Within LAK ΔSCF on r²SCAN geometries, an O atom (neighbours Zn at 1.85 Å (which has 4 O), Zn at 1.91 Å (4 O), Zn at 1.94 Å (4 O); 3.01 Å from the defect) at an O vacancy holding one H (charge -1; as H on metal; the missing O was bonded to 2 In, 1 Ga and 1 Zn; nearest metals In at 2.0 Å, In at 2.2 Å, Zn at 2.5 Å, Ga at 3.0 Å and Zn at 3.1 Å) in amorphous mixed oxide of indium, gallium and zinc in the atomic proportions 2:1:3 (remark: not checked against measurements; a learned potential made the glass; metals trap two of the electrons, and in HSE06 such forms are almost never as stable as charge +1; without the cell's charged background, about 0.2 eV higher per unit of positive charge) is found to have a core-level O 1s binding-energy shift (relative to its element's mean in the defect-free film) of -0.63 eV.